DFT results

1. Sr6NiZn [Amm2]: r2SCAN spin polarisation of current 3 %
2. Ba4AgSn [C2/c]: r2SCAN spin polarisation of current 3 %
3. Ba2Sr6Au [Fm-3m]: r2SCAN spin polarisation of current 31 %
4. Fr2YbF4 [I4/mmm]: r2SCAN spin polarisation of current 10 %
5. Ba6IrF [R-3]: r2SCAN spin polarisation of current -12 %
6. Sr6MgCu [Amm2]: r2SCAN spin polarisation of current -25 %
7. Ba6PdAg [R-3]: r2SCAN spin polarisation of current 12 %